DFT results

We ran rev-vdW-DF2//r2SCAN+rVV10 on the reaction N-H* + Ru(tmm)(CO)3 → N-Ru(CO)3(tmm·H)* (Ru(tmm)(CO)3 = tricarbonyl(trimethylenemethane)ruthenium) at a full inhibitor layer of 2,2,6,6-tetramethyl-3,5-heptanedione (enol) (bound by Hthd + NH2* → C11H19O2* + NH3; 1.7 per nm²), less one molecule per cell, on a-Si<sub>3</sub>N<sub>4</sub> with 4.3 NH<sub>2</sub>/nm² and 4.3 NH/nm² (supercell area of 1.16 nm²) (remark: not checked against measurements; from a constrained structure, not a true saddle; its edge-sharing tetrahedra may be unusually reactive; one patch of a glass that a learned potential made; the reference layer relaxed to a lower form; the slab has a lower form; the true top may be higher) and found that its transition-state energy relative to the separated reactants is 0.50 eV, its ΔE‡ (from the adsorbed state) is 1.12 eV and its TS energy on the inhibited surface relative to that on the uninhibited surface, each at its best site is 0.11 eV. We ran r2SCAN+rVV10 on the reaction O-H* + Ru(PhEt)(Et-chd) → O-Ru(PhEt)(Et-chd·H)* (Ru(PhEt)(Et-chd) = (1-ethyl-1,4-cyclohexadiene)(ethylbenzene)ruthenium) on amorphous TiO2 with 4.1 OH per nm² (1.46 nm² cell) (remark: this method missed its lab check on barriers; a higher saddle may lie on the way; a lower path may exist; one patch of a glass that a learned potential made; the saddle covers only part of the step) and found that its transition-state energy relative to the separated reactants is -0.65 eV. When the reaction [C2H3O2]* + Mo(PhEt)2 → [C2H3O2]Mo(PhEt)* + PhEt (Mo(PhEt)2 = bis(ethylbenzene)molybdenum) at a full inhibitor layer of acetic acid (bound by AcOH + OH* → C2H3O2* + H2O; 3.4 per nm²), less one molecule per cell, on amorphous SiO<sub>2</sub> film surface with an areal OH density of 4.1/nm² (supercell area of 1.45 nm²) is calculated with rev-vdW-DF2//r2SCAN+rVV10 (remark: not checked against measurements; from a constrained structure, not a true saddle; one patch of a glass that a learned potential made; the constraint may raise the top; the products lie above the transition state; the slab has a lower form), the transition-state energy relative to the separated reactants is 0.99 eV. When the reaction O-[C3H9Si]* + Hf(NMe2)4 → O-Hf(NMe2)3* + [C3H9Si]NMe2 (Hf(NMe2)4 = tetrakis(dimethylamido)hafnium) at a full inhibitor layer of hexamethyldisilazane (bound by SiMe3(NHSiMe3) + H* → SiC3H9* + SiC3H11N; 2.5 per nm²) on amorphous HfO2 with 6.7 OH per nm² (1.19 nm² cell) is calculated with optB88-vdW//r2SCAN+rVV10 (remark: not checked against measurements; an unconfirmed saddle; one patch of a glass that a learned potential made; other bonds change too), the transition-state energy relative to the separated reactants is 0.61 eV and the ΔE‡ (from the adsorbed state) is 1.68 eV.